DFT results

Formula & Symmetry & System & Functional & Remark & Result \\
\hline
Ni2Cu3Al3 & P-62m, No. 189 & (10-10) surface plane, thickness t = 16.8 Å & MS-B86bl & doubtful: the k-mesh, or the interpolation on it, may be too coarse & density of states within about 0.2 eV of the Fermi energy 0.431 states/eV per atom \\
ScAgSe2 & P-42_1m, No. 113 & neutral silver vacancy (VAg), supercell size: 32 atoms, reference: pure elements & BEEF-vdW & - & defect formation energy 0.31 eV \\
Heusler TiCu2Al & - & lithium-for-aluminum substitution (LiAl), site fraction 1/8 & HSE06 hybrid DFT & - & density of states within about 0.4 eV of the Fermi energy 0.291 states/eV per atom \\
Fe4Ni5 & I4/mmm, No. 139 & (1 0 0) surface plane, thickness t = 15.0 Å & HISS & - & density of states within about 0.2 eV of the Fermi energy 0.158 states/eV per atom; highest spin moment of any atom 3.429 μB \\
Zr2Ag3PdSn2 & Pn-3m & - & HSE06 hybrid DFT & - & density of states within about 0.4 eV of the Fermi energy 0.362 states/eV per atom \\
Ba4Ag2N & P21/m & (010) surface, 11.5 Å film & r2SCAN meta-GGA & doubtful: the cells may differ in a second way, such as a distortion that only some of them made, so their differences needn't come from the stated change & surface energy per unit area 0.33 J/m² \\
Ca4YSe5 & I4/mmm & (110) surface, 11.6 Å film & HISS & doubtful: it includes the strain energy of another functional's geometry & surface energy per unit area 0.45 J/m² \\
Au5AgGa & P4/mmm, No. 123 & lithium-for-gallium substitution (LiGa), site fraction 1/4 & HSE06 hybrid DFT & doubtful: it includes the strain energy of another functional's geometry & ΔE_sub -0.12 eV \\
WMo3Se4Te4 & Cm, No. 8 & - & HSE06+D3 & - & mean interlayer spacing ⟨d⟩ 6.773 Å \\
SnSiGe2 & P-4m2, No. 115 & lead-for-silicon substitution (PbSi) (site 2 of 2), site fraction 1/6 & HISS & - & calculated width of the largest electronic gap close to E_F 0.603 eV; calculated gap between the highest occupied and lowest unoccupied levels 0.603 eV \\
Sc3Hf2N4 & C2/m, No. 12 & (0 0 1) surface plane, thickness t = 6.7 Å & r2SCAN meta-GGA & - & surface energy per unit area 2.18 J/m² \\
CaPt4Al6 & P-6m2, No. 187 & indium-for-aluminum substitution (InAl) (5-fold site), site fraction 1/18 & r2SCAN meta-GGA & - & ΔE_sub 1.08 eV \\
K2H2AlOF5 & Cmcm, No. 63 & tin-for-aluminum substitution (SnAl), site fraction 1/4 & r2SCAN meta-GGA & - & calculated width of the largest electronic gap close to E_F 3.477 eV; calculated gap between the highest occupied and lowest unoccupied levels 0.658 eV \\
MnFe4Ni5 & P4/m, No. 83 & (1 0 1) surface plane, thickness t = 8.9 Å & r2SCAN meta-GGA & - & surface energy per unit area 2.61 J/m² \\
SnGeO4 & I4_1md, No. 109 & (1 1 0) surface plane, thickness t = 9.2 Å & HSE06 hybrid DFT & - & surface energy per unit area 1.03 J/m² \\
Hf2ZrSnS8 & C2/m, No. 12 & free-standing 2D crystal, 2-layer slab & DFT-LDA & - & effective mass of electrons 0.35 m₀ \\
Co3NiCu2 & P-6m2, No. 187 & (11-20) surface plane, thickness t = 3.7 Å & r2SCAN meta-GGA & - & calculated band-gap energy 0.00 eV \\
PbTi2SnO6 & Amm2 & - & GW (G0W0 from r2SCAN) & - & calculated width of the largest electronic gap close to E_F 3.036 eV; calculated gap between the highest occupied and lowest unoccupied levels 3.036 eV \\
MgPdGa & Pnma & (100) surface, 11.6 Å film & HSE06 hybrid DFT & - & vacuum work function 3.72 eV \\
Na2HgSnSe4 & I-4, No. 82 & - & HSE06 hybrid DFT & - & effective mass of electrons 0.24 m₀ \\
Sc2In3AlN6 & P31m, No. 157 & - & SCAN & - & photon energy at which the absorption coefficient reaches 10 μm⁻¹ 3.393 eV; reflectance at 589 nm 20.46 %; n at 589 nm 2.624; n at 193 nm 2.165; imaginary refractive index (193 nm) 1.849 \\
Al8PAs5Sb2 & Cm, No. 8 & neutral aluminum vacancy (VAl) (site 5 of 8), 32-atom host supercell & AM05 & doubtful & total magnetic moment per cell 0.422 μB; highest spin moment of any atom 0.045 μB \\
ScPtPdIn & F-43m, No. 216 & (1 1 0) surface plane, thickness t = 6.9 Å & r2SCAN+SOC & - & vacuum work function 4.19 eV \\
NbIr2Rh & P4/mmm & Mo substituting for Nb, 1 in 8 & r2SCAN meta-GGA & - & density of states within about 0.4 eV of the Fermi energy 0.441 states/eV per atom \\
WMoRuPt & Pmmm, No. 47 & - & HSE06 hybrid DFT & - & calculated band-gap energy 0.00 eV \\
TlCdSbBr6 & P312, No. 149 & - & GGA-PBEsol & - & cell volume per atom 34.8 Å³ per atom \\
ScFeSi & I4/mmm, No. 139 & - & MACE-MPA-0 (machine-learned potential) & - & cell volume per atom 15.5 Å³ per atom \\
Sb4S3Te3 & P2/m, No. 10 & free-standing 2D crystal, 3-layer slab & HSE06+D3(BJ) & doubtful: the cells may differ in a second way, such as a distortion that only some of them made, so their differences needn't come from the stated change & calculated direct gap E_g,dir 0.363 eV \\
SnSi7GeC & Cm, No. 8 & - & r2SCAN meta-GGA & - & ρ_calc 3.448 g/cm³; average nearest-neighbour interatomic distance 2.220 Å; lattice constant a 19.85 Å; lattice constant b 3.749 Å; lattice parameter c 5.369 Å; β (conventional cell) 105.5 deg \\
Ti4Nb3Pt2 & - & (10-10)-cut slab, approximately 8 Å thick, indexed in the ordered unit cell, with Pd on the outermost Pt sites & r2SCAN meta-GGA & - & density of states within about 0.2 eV of the Fermi energy 0.855 states/eV per atom \\
KAgSe & P4/nmm, No. 129 & - & GGA-PBEsol & - & E_f -0.65 eV per atom \\
Mn6B2Si & Immm & - & r2SCAN meta-GGA & - & lattice constant a 6.648 Å; lattice constant b 6.758 Å; lattice parameter c 7.496 Å \\